{"formula": "rutile (titanium dioxide)", "case": "Tc_{Ti}, spin-polarized, total moment 0 μB at charge state +3 and 1 μB at charge state +2", "xc": "HISS", "remark": "depends on the cell's size; such values missed their lab check", "Franck–Condon shift d_FC in charge state +3, from the geometry of charge state +2 [eV]": 1.00, "dimensionless Huang–Rhys coupling constant S for the defect relaxing in charge state +3 from its charge +2 geometry": 16, "ħΩ (charge +3, +3/+2 configuration coordinate) [meV]": 55, "Franck–Condon shift d_FC in charge state +2, from the geometry of charge state +3 [eV]": 1.02, "dimensionless Huang–Rhys coupling constant S for the defect relaxing in charge state +2 from its charge +3 geometry": 17, "ħΩ (charge +2, +3/+2 configuration coordinate) [meV]": 53}
{"formula": "CH2CHCC/Rh(100) adsorption system", "xc": "RPBE//rev-vdW-DF2", "remark": "the same calculation in rev-vdW-DF2 missed its lab check", "reaction energy of formation from gaseous CH4 and gaseous H2 [eV]": 4.95}
{"formula": "t-Hf0.5Zr0.5O2 (100) slab in vacuum (P42/nmc, 8 cation layers)", "case": "hkl relative to a 3.6 Å × 3.6 Å × 5.2 Å cell, alternating Hf and Zr cation planes, each surface covered with 1 NH3 per 37 Å² cell", "xc": "r2SCAN+rVV10", "remark": "not checked against measurements; it may have no barrier to the lower form; sensitive to the arrangement of H; only metastable; the k-mesh can miss a band edge", "energy from the valence band maximum to the vacuum level (average of both surfaces) [eV]": 5.70, "electron affinity E_vac − E_C (avg. of both sides) [eV]": 1.65, "calculated band-gap energy (counting any surface states) [eV]": 4.0}
{"formula": "lone Cu ad-atom directly on GaAs(110), with no layer in between", "xc": "r2SCAN+rVV10", "remark": "this method missed its lab check on barriers; the search for paths was incomplete; the adatom is metastable, as it's lower once it enters or rearranges the surface", "adatom migration barrier for hopping in the second most favourable direction [eV]": 0.440}
{"formula": "aminated monoclinic HfO2(001), with 3.8 bridging NH2 and 3.8 bridging OH per nm²", "case": "band of the Hf-O stretch of O bonded to Hf and Mo (mixed with the antisymmetric Hf-N stretch of NH bonded to two Hf and Mo; the higher in wavenumber of 2 such; one mode per cell) at the reacting site after the step N-H* + MoO2Cl2 → N-MoO2Cl* + HCl, 1.1 nm² cell", "xc": "rev-vdW-DF2", "remark": "the product may have lower forms", "average length of the stretching bonds [Å]": 2.214}
{"formula": "amorphous In-Ga oxide (In:Ga = 3:1)", "case": "In atom (with a share of the trapped electrons; neighbours O at 2.07, 2.22 and 2.33 Å; nearest metal In at 3.06 Å; 4.11 Å from the defect) at interstitial H (charge -1; as a hydroxyl; nearest metals In at 2.3 Å, In at 2.4 Å, In at 2.7 Å, In at 2.9 Å and In at 2.9 Å)", "xc": "LAK on r2SCAN geometries", "remark": "such values missed their lab check, which had only other elements; a learned potential made the glass; metals trap two of the electrons, and in HSE06 such forms are almost never as stable as charge +1", "¹¹⁵In quadrupolar coupling constant C_Q [MHz]": -371, "η_Q": 0.47}
{"formula": "aqueous-phase hydrolysis of the Si-O linkage by H3O⁺ in the Si(CH3)2(OH)-OH cluster representing a low-κ organosilicate dielectric", "case": "1 M etchant, 3 more waters treated explicitly, associative channel", "xc": "LC-ωPBE-D3(BJ)/SMD//B3LYP-D4", "remark": "this method missed its lab check; in ωB97M-V/SMD it lies below a neighboring minimum, so is no barrier from that side; probably too high, as the hydronium must stay beside the bond", "Gibbs free energy of the first transition state (Si-O bond formation and H transfer) relative to the separated reactants at 25 °C [kJ/mol]": 76.8, "Gibbs free energy ΔG at 25 °C of the second transition state, in which the Si–O bond breaks and H is transferred, referenced to infinitely separated reactants [kJ/mol]": 75.5}
{"formula": "diamond cubic Si", "sg": "Fd-3m", "case": "Se on Si's site next to a vacancy of Si, in its lowest form at each charge", "xc": "HSE06", "remark": "the spin is unsure", "Fermi level above E_V at which the stable charge state changes between +1 and 0, for a hydrostatic volume change of -1.5% [eV]": 0.585, "Fermi level above E_V at which the stable charge state changes between +1 and 0, for a hydrostatic volume change of +1.5% [eV]": 0.562, "defect level (+1/0) above E_v with -2% biaxial strain in the (001) plane, in the energetically preferred orientation [eV]": 0.709, "defect level (+1/0) above E_v with +2% biaxial strain in the (001) plane, in the energetically preferred orientation [eV]": 0.475, "thermodynamic transition level (+1/0) relative to the valence band maximum, uniaxial stress along [110] giving -1% strain, energetically preferred orientation [eV]": 0.633, "thermodynamic transition level (+1/0) relative to the valence band maximum, uniaxial stress along [110] giving +1% strain, energetically preferred orientation [eV]": 0.559}
{"formula": "amorphous Ga-Zn-O with Ga:Zn = 2:1", "case": "O atom (of a hydroxyl; neighbours Ga at 1.91 Å (which has 5 O), Zn at 1.93 Å (4 O); H at 0.984 Å; 0.98 Å from the defect) at interstitial H (charge +1; as a hydroxyl; nearest metals Ga at 2.4 Å, Ga at 2.5 Å, Zn at 2.5 Å, Ga at 2.6 Å and Ga at 3.4 Å)", "xc": "HSE06 ΔSCF on r2SCAN geometries", "remark": "a learned potential made the glass; includes a lasting rearrangement of the glass; without the cell's charged background, about 0.2 eV higher per unit of positive charge", "O 1s core-level shift (CLS) from the mean O binding energy in the pristine film [eV]": 0.48}
{"formula": "In–N bond breaking in In(NH2)2(NH3)-NHIn(NH2)2(NH3) (InN model cluster) by H2O2(aq) with its O–O bond retained", "case": "3 additional explicit water molecules, 1 M etchant, pathway in which the metal first binds the incoming group", "xc": "ωB97M-V/SMD//B3LYP-D4", "remark": "this method missed its lab check; the metal has fewer neighbors than in many solids, so may react far more easily than its film; the metal may hold too few waters; ωB97M-V's barriers on metals are below measured ones; forms with a further bridge, which can be much lower, were left out", "ΔE‡_elec(gas) contribution to ΔG‡ (25 °C) [kJ/mol]": 98.5, "solvation contribution to the Gibbs free energy of activation (implicit solvent, 25 °C) [kJ/mol]": -47.8, "zero-point energy contribution to the Gibbs free energy of activation at 25 °C [kJ/mol]": -3.2, "thermal enthalpy part of the Gibbs energy barrier at 25 °C [kJ/mol]": 0.6, "entropy term (-TΔS) of the free energy barrier at 25 °C [kJ/mol]": -2.7}
{"formula": "wurtzite GaN", "sg": "P63mc", "case": "Zn on Ga's site next to interstitial F, charge -1, spin 1/2, about Cs symmetry, nucleus: Ga with 4 N at 1.94 to 1.96 Å, 1.94 Å from the atom with the most spin, mean of 2 alike", "xc": "HSE06", "remark": "the isotropic part lacks core polarization", "⁶⁹Ga isotropic hyperfine coupling [MHz]": -77.6, "⁶⁹Ga anisotropic hyperfine parameter b (A∥ = a + 2b) [MHz]": -1.90}
{"formula": "reactant complex of the gas-phase abstraction Pt(CH3)3Cp + F → Pt(CH2)(CH3)2Cp + HF", "case": "multiplicity: doublet", "xc": "PBE0-D3(BJ)//ωB97X-D3(BJ)", "remark": "not checked against measurements", "H_rel (298 K, separated reactants as zero) [kJ/mol]": -171.3}
{"formula": "monoclinic zirconia", "sg": "#14", "case": "Ta_{Zr}-Al_{Zr}, charge +1, spin 1/2, about C1 symmetry, nucleus: O with 3 Zr at 2.04 to 2.18 Å, 2.98 Å from the atom with the most spin", "xc": "r2SCAN on HSE06 geometries", "remark": "a lower, rearranged state exists", "¹⁷O quadrupolar coupling constant C_Q [MHz]": -0.96, "N↑ − N↓ in the atom's Voronoi cell [electrons]": 0.025}
{"formula": "otherwise clean AlN(10-10)", "case": "reaction Ga(C2H5)3(g) + NH2* → NH(Ga(C2H5)2)* + C2H6(g) (exchange with a surface group; the two bonds swap partners) at a surface Al atom, a neighbouring N bears H, 1.23 nm² cell", "xc": "r2SCAN+rVV10", "remark": "crowded by its periodic images", "zero-point vibrational energy (ZPVE) correction to the barrier height, measured from the adsorbed state [eV]": -0.14, "ZPE correction to the apparent activation barrier, measured from the separated reactants [eV]": -0.07}
{"formula": "clean (110)-oriented AlAs surface", "case": "reaction Te(C2H5)2(g) → TeC2H5* + C2H5* (dissociative adsorption; TeC2H5 goes to the As atom and C2H5 to the Al atom) at two bonded surface atoms (bare Al and bare As), calculated in a cell of 1.36 square nanometers", "xc": "r2SCAN+rVV10", "remark": "its k-points omit Γ, so the gap may be too wide", "slab HOMO energy vs. vacuum before reaction [eV]": -5.82, "vacuum-aligned lowest empty level of the slab before the surface reaction [eV]": -3.97}
{"formula": "amorphous In-Ga-Zn oxide (In:Ga:Zn = 4:1:1)", "case": "O atom (bonded to 4 In; 2.97 Å from the defect) at an O vacancy (charge +2; the missing O was bonded to 4 In; nearest metals In at 2.2 Å, In at 2.4 Å, In at 2.5 Å, In at 2.7 Å and In at 3.6 Å)", "xc": "LAK on r2SCAN geometries", "remark": "such values missed their lab check; a learned potential made the glass", "C_Q (e²qQ/h) of ¹⁷O [MHz]": -3.66}
{"formula": "clean Si(001)-2×1, strained by +1.5% in its plane", "case": "neutral C atom on Si's site, 2.44 nm² cell", "xc": "HSE06-D3(BJ)//r2SCAN+rVV10", "remark": "r2SCAN+rVV10 missed its lab check", "E_seg (9th → 2nd atomic layer), negative when favorable [eV]": -0.29}
{"formula": "gaseous C2F3I", "case": "name: trifluoroiodoethylene", "xc": "G0W0@ωB97X-D3(BJ)//ωB97X-D3(BJ)", "remark": "not checked against measurements", "E_B of occupied level 11 (numbered from the HOMO, degenerate levels grouped) [eV]": 20.4, "E_B of occupied level 12 (numbered from the HOMO, degenerate levels grouped) [eV]": 21.7, "E_B of occupied level 13 (numbered from the HOMO, degenerate levels grouped) [eV]": 22.9, "E_B of occupied level 14 (numbered from the HOMO, degenerate levels grouped) [eV]": 26.0, "E_B of occupied level 15 (numbered from the HOMO, degenerate levels grouped) [eV]": 39.0, "E_B of occupied level 16 (numbered from the HOMO, degenerate levels grouped) [eV]": 40.3}
{"formula": "the gas-phase protolysis MoClF3 + HF → MoF4 + HCl", "xc": "r2SCAN-D4//ωB97X-D3(BJ)", "remark": "the same calculation in ωB97M-V missed its lab check on transition metals' reaction enthalpies", "Δ_rH(298 K) [kJ/mol]": 15.8}
{"formula": "InGaZnO4", "sg": "P2/m", "case": "W on Ga's site, Ga and Zn ordered in rows, charge +1, spin 1, about Cs symmetry, nucleus: Zn with 4 O at 1.95 to 2.03 Å, 3.24 Å from the atom with the most spin, mean of 2 alike", "xc": "PBEsol on HSE06 geometries", "remark": "the sign means little, as η is near 1", "eQV_zz/h (⁶⁷Zn) [MHz]": 9.86}
{"formula": "scandium trialuminide", "sg": "#221", "case": "L12 structure, confined uniaxial strain perpendicular to (110), laterally clamped cell", "xc": "r2SCAN", "remark": "past the first instability in r2SCAN", "true tensile stress at 24% strain [GPa]": 15.0, "true tensile stress at 27% strain [GPa]": 15.3, "true tensile stress at 30% strain [GPa]": 15.7, "true tensile stress at 33% strain [GPa]": 15.9, "true tensile stress at 36% strain [GPa]": 16.0, "true tensile stress at 39% strain [GPa]": 15.8}
{"formula": "SiFN(CH3)2* dissociation into N(CH3)2* + SiF* on the silicon-terminated (210) surface of HfSi (b < c < a setting)", "xc": "RPBE//rev-vdW-DF2", "remark": "not checked against measurements", "Δ_rE for separately adsorbed species [eV]": 0.73}
{"formula": "the reaction HCO* → CO* + H* on Al/Ru-terminated RuAl(110)", "xc": "r2SCAN+rVV10//rev-vdW-DF2", "remark": "not checked against measurements; the slab's lower magnetic state isn't used", "Δ_rE for separately adsorbed species [eV]": -0.91}
{"formula": "cubic yttrium oxide", "case": "O_{i}-Zr_{Y}, charge -1, C1 symmetry, local vibrational mode: the 3rd highest of 3, mostly of atoms other than the defect's O", "xc": "RPBE at r2SCAN's lattice", "remark": "its lab check passed, but had no case like this; may lie within the host's longitudinal optical band", "harmonic frequency [1/cm]": 619}
{"formula": "monoclinic (P21/c) HfO2 with Al on 3.12% of the cation sites and H on 1.56% of the anion sites", "case": "stress-free, one quasi-random Hf31AlO63H cell", "xc": "r2SCAN", "remark": "not checked against measurements", "ΔE relative to the polar Pca2_1 phase [meV per formula unit]": -56.7}
{"formula": "acetylacetone (enol) adsorbed on fluorinated hexagonal La2O3(0001), with 15.0 F per nm²", "case": "molecular adsorption, coverage 0.83 nm⁻²", "xc": "r2SCAN+rVV10", "remark": "not checked against measurements; one of several forms of this termination; the surface is metastable, as it has a lower form", "adsorption energy (negative if bound) [eV]": -1.25}
{"formula": "beta-gallium oxide", "case": "Cd_{Ga}, charge 0, spin 1/2, on the Ga site with 6 O at a mean 2.00 Å, about C1 symmetry, nucleus: O with 2 Ga at 1.80 to 1.81 Å and 1 Cd at 2.11 Å, 3.19 Å from the atom with the most spin", "xc": "DD-PBE0 on HSE06 geometries", "isotropic hyperfine interaction with the oxygen-17 nucleus [MHz]": -11.3, "¹⁷O anisotropic HFCC A_aniso (A∥ = A_iso + 2A_aniso) [MHz]": -8.31, "¹⁷O quadrupolar coupling constant C_Q [MHz]": 6.60, "N↑ − N↓ in the atom's Voronoi cell [electrons]": 0.046}
{"formula": "clean (001)-oriented C54 TiSi2 surface", "case": "Cl atom (in Cl4W; bonded to W, and to Ti of the surface; one of 4 alike) of reacted WCl5 (split into Cl4W (on Si and Ti) and Cl (on Ti)), coverage = 0.64/nm2", "xc": "r2SCAN ΔSCF on r2SCAN+rVV10 geometries", "remark": "its lab check passed, but had no case like this; the thin slab distorts; the surface is metastable, as it has a lower form; other products may be lower", "Cl 2p3/2 core-level binding energy (CLBE, Fermi-level reference, aligned to one measured peak) [eV]": 198.90}
{"formula": "a-SiO2 with surface Si–CH3 groups (4.1 nm⁻²)", "case": "one impact of a neutral 25 eV Kr atom, normal incidence, aimed 0.1 Å from the highest Si atom, on a line passing 1.28 Å from H 1.7 Å above the top and 1.40 Å from C 0.8 Å above the top, slab at 0 K", "xc": "r2SCAN", "remark": "not checked against measurements; one trajectory, not a mean; a learned potential made the glass; too near zero to tell its sign", "total-energy difference, final state (relaxed slab, departed species at rest) minus initial state (undisturbed slab, free projectile) [eV]": 0.22}
{"formula": "Be and Ti co-doped wurtzite GaN (12.5% and 12.5% of cation sites, respectively)", "case": "σ = 0, Ga36Be6Ti6N48 SQS (one configuration), lowest path found for P reversal of 48 f.u., no constraint on the path", "xc": "r2SCAN+rVV10", "remark": "not checked against measurements", "ΔE_sw (switching barrier) [meV per formula unit]": 92.0}
{"formula": "SiH2I2 adsorbed on Si-terminated MnP-type RhSi(011) (axes b < a < c) precovered with 4.4 CH2CHCH2 per nm²", "case": "1.58 nm² of surface per periodic cell", "xc": "r2SCAN+rVV10//rev-vdW-DF2", "remark": "the same calculation in rev-vdW-DF2 missed its lab check on clean surfaces", "adsorption energy E_ads (negative = bound) [eV]": -0.51}
{"formula": "amorphous indium gallium zinc oxide with an atomic ratio of In:Ga:Zn = 3:2:1", "case": "O atom (of a hydroxyl; neighbours In at 2.12 Å (which has 6 O), In at 2.26 Å (6 O); H at 0.976 Å; 0.98 Å from the defect) at interstitial H (charge +1; as a hydroxyl; nearest metals Ga at 2.5 Å, In at 2.6 Å, In at 2.7 Å, In at 2.8 Å and In at 2.8 Å), broadening of 1 eV, energy axis shifted so the ZnO peak matches experiment", "xc": "r2SCAN with a full core hole", "remark": "not checked against measurements; a learned potential made the glass", "maximum cross-section σ_max of the 1st of 3 O K-edge absorption peaks [Mb]": 1.24, "cross section at the 2nd of 3 maxima in the O K-edge NEXAFS [Mb]": 1.01, "σ_peak (O K-edge XAS, peak 3 of 3) [Mb]": 0.40}